DFT results

Compound & Symmetry & Functional & Remark & Mean electron mass [electron masses] \\
\hline
LaSb$_2$O$_4$I & P4/mmm & HLE17 & - & 0.26 \\
MgAlInS$_4$ & P222 & AM05 & - & 0.25 \\
CdGaPSe & R3m & mBJ & - & 0.15 \\
K$_2$CdGeSe$_4$ & I$\bar{4}$2m & PBEsol+D3 & - & 0.52 \\
ZnAl$_4$As$_4$S & R3m & DFT (PBEsol) & doubtful & 0.16 \\
Be2Cd2STe3 & Pmm2 & EV93 & - & 0.22 \\
ordered ZnAl$_{1.5}$Ga$_{0.5}$O$_4$ & R$\bar{3}$m & r2SCAN+D4 & - & 0.34 \\
ordered MoS$_{0.25}$Se$_{1.25}$Te$_{0.5}$ & Pm & r2SCAN+SOC & doubtful & 0.62 \\
BaGaPO & P3m1 & TASK & doubtful & 0.30 \\
Ba2SrTeS2 & Cm & DFT (PBEsol) & doubtful: two programs disagree under PBEsol & 0.39 \\
ordered MgSn$_{0.75}$Ge$_{0.25}$P$_2$ & P1 & DFT (PBEsol) & doubtful & 0.89 \\
CaSeO4 & Pmn21 & DFT-LDA & - & 0.57 \\